According to HSE06 on r²SCAN geometries, a Ga atom (bonded to 4 O; to 5 O without the defect; 2.41 Å from the defect) at interstitial H (charge +1; as a hydroxyl; nearest metals Ga at 2.4 Å, Zn at 2.5 Å, In at 2.6 Å, In at 3.1 Å and Zn at 3.1 Å) in a-InGaZnO4 obtained at a quenching rate of 3 K ps⁻¹ (remark: such values missed their lab check; a learned potential made the glass) has a ⁷¹Ga NMR quadrupolar coupling parameter C_Q of 26.3 MHz. At the r2SCAN meta-GGA level, a Ga atom (bonded to 5 O at 1.89 to 1.99 Å) in amorphous In-Ga-Zn-O (In:Ga:Zn = 1:4:1) (defect-free, quenched sample 3) (remark: such values missed their lab check; a learned potential made the glass) shows a ⁷¹Ga NMR quadrupolar coupling parameter C_Q of 24.4 MHz and an EFG asymmetry parameter η of 0.33. According to LAK on r²SCAN geometries, a Ga atom (bonded to 4 O; to 5 O without the defect; 3.46 Å from the defect) at an O vacancy with one H 3.0 Å away (charge -1; as H on metal; the missing O was bonded to 3 Ga; the metals nearest to the vacant site are Ga at 1.4 Å, Ga at 1.7 Å, Ga at 2.2 Å, Ga at 3.5 Å and Ga at 3.5 Å) in amorphous In-Ga oxide (In:Ga = 1:5) (remark: such values missed their lab check; a learned potential made the glass; metals trap two of the electrons, and in HSE06 such forms are almost never as stable as charge +1; includes a lasting rearrangement of the glass) has a ⁷¹Ga NMR quadrupolar coupling parameter C_Q of -18.5 MHz. At the HSE06 on r²SCAN geometries level, a Ga atom (bonded to 5 O; to 4 O without the defect; 2.80 Å from the defect) at interstitial H (charge -1; as a hydroxyl; nearest metals Ga at 2.3 Å, Ga at 2.5 Å, Ga at 2.7 Å, Ga at 2.8 Å and Ga at 3.0 Å) in a-Ga2O3 (remark: such values missed their lab check; a learned potential made the glass; metals trap two of the electrons; includes a lasting rearrangement of the glass) shows a ⁷¹Ga NMR quadrupolar coupling parameter C_Q of -22.6 MHz. At the r2SCAN meta-GGA level, a Ga atom (bonded to 4 O at 1.80 to 1.88 Å) in non-crystalline In-Ga oxide of metal composition In:Ga = 1:1 (defect-free, quenched sample 5) (remark: such values missed their lab check; a learned potential made the glass) shows a ⁷¹Ga NMR quadrupolar coupling parameter C_Q of 12.8 MHz and an EFG asymmetry parameter η of 0.48. According to r2SCAN meta-GGA, a Ga atom (bonded to 5 O; 3.61 Å from the defect) at an O vacancy (charge +2; the missing O was bonded to 1 Ga and 2 Zn; nearest metals Zn at 2.3 Å, Zn at 2.6 Å, Ga at 2.9 Å, Zn at 3.1 Å and Zn at 3.1 Å) in non-crystalline Ga-Zn oxide of metal composition Ga:Zn = 1:2 (remark: such values missed their lab check; a learned potential made the glass) has a ⁷¹Ga NMR quadrupolar coupling parameter C_Q of 17.8 MHz and an EFG asymmetry parameter η of 0.43. At the LAK on r²SCAN geometries level, a Ga atom (bonded to 4 O; 2.58 Å from the defect) at interstitial H (charge +1; as a hydroxyl; nearest metals Ga at 2.3 Å, Ga at 2.4 Å, Ga at 2.6 Å, Zn at 2.6 Å and Ga at 3.1 Å) in non-crystalline Ga-Zn oxide of metal composition Ga:Zn = 5:1 (remark: such values missed their lab check; a learned potential made the glass) shows a ⁷¹Ga NMR quadrupolar coupling parameter C_Q of 14.3 MHz. According to HSE06 on r²SCAN geometries, a Ga atom (bonded to 5 O; 2.49 Å from the defect) at interstitial H (charge -1; as a hydroxyl; nearest metals Zn at 2.4 Å, Ga at 2.5 Å, Ga at 2.6 Å, Zn at 2.7 Å and Ga at 3.0 Å) in amorphous Ga-Zn oxide (Ga:Zn = 1:1) (remark: such values missed their lab check; a learned potential made the glass; metals trap two of the electrons; includes a lasting rearrangement of the glass; the sign means little, as η is near 1) has a ⁷¹Ga NMR quadrupolar coupling parameter C_Q of 15.1 MHz.